Simulation summary

formula	space group	case	functional	remark	formation enthalpy [eV]
Ta2TiPt2Se10	P1	neutral Pt vacancy defect (VPt) (site 1 of 2), 30-atom cell, chemical potentials of the pure elements	r²SCAN+D3(BJ)	-	2.48
Mn3Ga2Al	Cmmm	neutral Mn vacancy defect (VMn) (next to 2 Al, 6 Ga and 4 Mn), 36-atom cell, chemical potentials of the pure elements	HSE	doubtful: it includes the strain energy of another functional's geometry	0.05
Ga5Al7	C2/m	neutral Ga vacancy defect (VGa) (next to 8 Al and 4 Ga), 36-atom simulation cell, Al-rich chemical potentials	PET-OMAD-S (machine-learned potential)	-	0.51
Cs2UO2Cl4	C2/m	neutral O vacancy defect (VO), 36-atom cell, chemical potentials of the pure elements	r²SCAN	doubtful: it includes the strain energy of another functional's geometry	4.02
ordered YGa0.75Al0.25	Pmm2	neutral Y antisite on the Ga site (YGa) (site 3 of 3), 32-atom cell, chemical potentials of the pure elements	GGA-PBEsol	-	2.51
CrTiHfN3	P3m1	neutral Cr vacancy defect (VCr), 24-atom cell, chemical potentials of the pure elements	LAK	not the ground state; doubtful: it includes the strain energy of another functional's geometry	0.39
CrIr2	P-62m	neutral Ir vacancy (13-fold site), 27-atom cell, Cr-rich	optPBE-vdW	doubtful: it includes the strain energy of another functional's geometry	1.91
CoNi3CuAl5	P4mm	neutral Ni vacancy defect (VNi) (site 2 of 3), 40-atom cell, chemical potentials of the pure elements	r²SCAN+rVV10	doubtful: it includes the strain energy of another functional's geometry	1.21